{"compound": "HfTi3Se8", "space_group": "No. 65", "system": "using the HfZr3Se8 cell parameters", "method": "PBEsol", "net magnetization [μB/atom]": 0.09}